Calculated properties

| crystal | symmetry | system | theory | result |
|---|---|---|---|---|
| NiRh4Sr2Sb3 | P-4m2 | neutral strontium vacancy defect, 30-atom simulation cell | DFT (PBEsol) | D(E) averaged from about 0.4 eV below to about 0.4 eV above E_F 0.777 states/eV per atom; spin polarization near E_F -7.07 %; maximum spin magnetic moment on a single atom 0.435 Bohr magnetons |
| WMoPd4 | P4/mmm | Ta substituting for W, 1 in 9 | r2SCAN meta-GGA | D(E) averaged from about 0.4 eV below to about 0.4 eV above E_F 0.713 states/eV per atom |
| C11b molybdenum digermanide | - | manganese dopant on a germanium site, with 25% manganese | OFR2 | D(E) averaged from about 0.4 eV below to about 0.4 eV above E_F 0.549 states/eV per atom; spin polarization near E_F 52.11 %; net spin magnetization integrated over the cell 3.141 Bohr magnetons; maximum spin magnetic moment on a single atom 3.272 Bohr magnetons |
| Zn4Pd2Y | P42/mnm | - | DFT-LDA | D(E) averaged from about 0.4 eV below to about 0.4 eV above E_F 0.375 states/eV per atom |